Computed values

Compound & Space group & System & Method & Remark & Result \\
\hline
Ni1 Ti2 & #139 & (110) surface, t$_{film}$ = 12.6 Å & r²SCAN+rVV10 & - & calculated energy gap 0.00 eV \\
tetragonal perovskite KMnF$_{3}$ & #140 & Cr replacing Mn (Cr$_{Mn}$), 1 in every 8 substituted & HSEsol & doubtful & calculated max. energy gap near E$_{F}$ 3.280 eV \\